Formula	System	Functional	Remark	Result
CH2CCHC adsorbate on Ru(0001)	-	RPBE//rev-vdW-DF2	the same calculation in rev-vdW-DF2 missed its lab check	formation energy referenced to gas-phase CH4 and H2 4.84 eV
substitutional nitrogen impurity (N_O) in low-density (5.53 g cm⁻³) amorphous InGaZnO4	host O site (original neighbors: Ga 1.86 Å, Zn 1.96 Å, In 2.11 Å), Fermi level: CBM, references: 1/2 N2, 1/2 O2	HISS	a learned potential made the glass; not checked against measurements, and a related check on crystals missed; one site in one model	defect formation energy, q = +1 6.06 eV; defect formation energy, q = -1 3.58 eV
cyclo[CCH2CH2CHCHCH2CH2CH]* on Ir(111)	-	optB88-vdW//rev-vdW-DF2	the same calculation in rev-vdW-DF2 missed its lab check	formation energy referenced to gas-phase CH4 and H2 6.29 eV
CCHCO adsorbate on Rh(211)	-	r2SCAN+rVV10//rev-vdW-DF2	the same calculation in rev-vdW-DF2 missed its lab check; the slab's lower magnetic state isn't used	formation energy (gas-phase references: CH4, H2O, H2) 3.47 eV
cyclo[CCCH(O)CHCH] adsorbed on Mo(321)	-	rev-vdW-DF2	this method missed its lab check	formation energy (gas-phase references: H2O, CH4, H2) 3.73 eV
interstitial O2 in amorphous InGaZnO_x (In:Ga:Zn = 5:1:3)	site: beside a void, form at q = 0: triplet O2, metal bonds: none on either O, E_C − E_F = 0 eV, reference: O2(g)	HSE06 (relaxed in HSE06)	a learned potential made the glass; not checked against measurements, and a related check on crystals missed; without dispersion; one site in one model	defect formation energy, q = 0 0.75 eV; defect formation energy, q = -1 0.60 eV; defect formation energy, q = -2 0.85 eV